Hf1 O4 Zr1 (space group P2₁/c, monoclinic) was studied in WC (remark: doubtful: it includes the strain energy of another functional's geometry), where its energy difference ΔE with respect to the Pmmn phase equals 33.46 meV per atom.
Within DFT-PBE, Ta2O5 (space group Pbam) is found to have an energy difference ΔE with respect to the Pmmn phase of 58.68 meV per atom.